| compound | system | functional | remark | ε(+1/0) − E<sub>VBM</sub>, Si<sub>0.75</sub>Ge<sub>0.25</sub> [eV] |
|---|---|---|---|---|
| silicon dangling bond back-bonded to three oxygen atoms near the interface of SiO<sub>2</sub> with Si<sub>0.75</sub>Ge<sub>0.25</sub>(001) coherently strained to Si | distance from interface 2 into the amorphous SiO<sub>2</sub>: 3.6 Å | DFT (r2SCAN) | one site in one model; one charge is only metastable; the same calculation in HSE06 missed its lab check | -0.50 |